Calculations on C at the Σ7 (321)[-111] symmetric tilt grain boundary in fcc Cu (substituting on the most compressed Cu site, one solute atom per 0.96 nm²) with r²SCAN (remark: this method missed its lab check; the solute relaxes over 1 Å off that site) yield a solute trapping energy relative to an interstitial site in bulk Cu, negative if trapped of -0.51 eV.
With RPBE, we obtain for O at the coincidence interface of Cu(001) with TiN(001) (one solute atom per 0.83 nm², matched at 13:9 surface cells, rotated by 33.7°, TiN strained by 1.5% and 1.5%) (remark: not checked against measurements; an idealized interface, with no sites tried inside the TiN) an E$_{seg}$,min (from a bulk Cu interstitial site, negative if bound) of -1.96 eV.
With RPBE, we obtain for O at the Cu(111)/α-Al$_{2}$O$_{3}$(0001) coincidence interface with Al-terminated α-Al$_{2}$O$_{3}$ (one solute atom per 0.72 nm², matched at 13:4 surface cells, rotated by 13.9°, Al2O3 strained by -4.2% and -4.2%) (remark: not checked against measurements; an idealized interface, with no sites tried inside the Al2O3; the cell's two interfaces act on each other across the thin layer) an E$_{seg}$,min (from a bulk Cu interstitial site, negative if bound) of -2.77 eV.
With r²SCAN, we obtain for N at the coincidence interface of Cu(111) with Ta-terminated trigonal Ta2N(0001) (one solute atom per 0.72 nm², matched at 13:9 surface cells, rotated by 13.9°, Ta2N strained by -1.2% and -1.2%) (remark: not checked against measurements; an idealized interface, with no sites tried inside the Ta2N) an E$_{seg}$,min (from a bulk Cu interstitial site, negative if bound) of -2.63 eV.
Calculations on C-segregated Cu(111)/wz-AlN(000$\bar{1}$) coincidence interface, N-terminated (one solute atom per 0.72 nm², matched at 13:9 surface cells, rotated by 13.9°, AlN strained by -2.2% and -2.2%) with RPBE (remark: not checked against measurements; an idealized interface, with no sites tried inside the AlN) yield an E$_{seg}$,min (from a bulk Cu interstitial site, negative if bound) of -0.51 eV.
With r²SCAN, we obtain for H at the coincidence interface of Cu(111) with C-terminated 3C-SiC(-1-1-1) (substituting on the most open Cu site, one solute atom per 0.72 nm², matched at 13:9 surface cells, rotated by 13.9°, SiC strained by -1.4% and -1.4%) (remark: not checked against measurements; an idealized interface, with no sites tried inside the SiC; the solute relaxes over 1 Å off that site) a solute trapping energy relative to an interstitial site in bulk Cu, negative if trapped of 0.95 eV.